Calculations on VV⁰ (cap Ge, back Sn) in 3C-SiC at strain ε = (+0.5, +0.5, +0.5)% with PBE (216 sites) yield a zero-field splitting D of 878.8 MHz, a contact coupling a of ¹³C at C1 of 73.4 MHz and a dipolar coupling b of ¹³C at C1 of 19.1 MHz.